Computed values

tetragonal Ba₂Ca₂BiTe₂Br (I4/mmm) by HSE06 => maximum zone-centre phonon frequency ω_max of the modelled cell 146.1 cm⁻¹
L11 PdAg (R-3m) by EAM (force field) => maximum zone-centre phonon frequency ω_max of the modelled cell 170.6 cm⁻¹
monoclinic MgCdSe₂ (Cm) by HSE06 => maximum zone-centre phonon frequency ω_max of the modelled cell 290.2 cm⁻¹, energy of mixing ΔE_mix (reference states: CdSe and MgSe, both in space group F4̄3m) 1.329 meV/atom
orthorhombic TiCrSn₂O₈ (Immm) by r2SCAN => maximum zone-centre phonon frequency ω_max of the modelled cell 795.5 cm⁻¹, highest spin magnetic moment among all atomic sites 1.846 μB
triclinic ScBrCl₂ (P1) by rVV10 => maximum zone-centre phonon frequency ω_max of the modelled cell 329.9 cm⁻¹, energy of mixing ΔE_mix (reference states: ScBr₃ and ScCl₃, both in space group R3̄) 3.450 meV/atom
orthorhombic CoGe (Pnma), on the lattice of CoSi by CHGNet 0.3.0 (machine-learned potential) => maximum zone-centre phonon frequency ω_max of the modelled cell 338.1 cm⁻¹
tetragonal MgInI₂Cl (P4/mmm) by PBEsol => maximum zone-centre phonon frequency ω_max of the modelled cell 374.9 cm⁻¹
SnSi2Ge4C (Pm) by HSE06 => maximum zone-centre phonon frequency ω_max of the modelled cell 644.4 cm⁻¹, energy of mixing ΔE_mix (reference states: SnSi₆C and SnGe₆C, both in space group Pm) 29.01 meV/atom
cubic Nb₃W (Pm3̄n) by MACE-MPA-0 (machine-learned potential) => maximum zone-centre phonon frequency ω_max of the modelled cell 276.1 cm⁻¹, alloy formation energy referenced to the Pm3̄n phases of tungsten and niobium -87.28 meV/atom
orthorhombic Pd₄Pt (Fmmm) by PET-OMat-S (machine-learned potential) => maximum zone-centre phonon frequency ω_max of the modelled cell 205.8 cm⁻¹
orthorhombic LaAu₂Si₂ (Fmmm) by PET-OMat-S (machine-learned potential) => maximum zone-centre phonon frequency ω_max of the modelled cell 396.1 cm⁻¹
HfSeHI (Cm) by HSE06+D3 => maximum zone-centre phonon frequency ω_max of the modelled cell 1142 cm⁻¹